Q: What does r²SCAN give for barium replacing lanthanum (13-fold site) in La6CoTe2 in P31m (1/18 substitution) (remark: doubtful: the cells may differ in a second way, such as a distortion that only some of them made, so their differences needn't come from the stated change)?
A: The substitutional energy is 0.36 eV.

Task: estimate the r2SCAN+D3(BJ) result for antimony replacing tellurium in HfTaSe3Te in P3m1 (1/4 substitution) (remark: doubtful).
Answer: substitutional energy 0.91 eV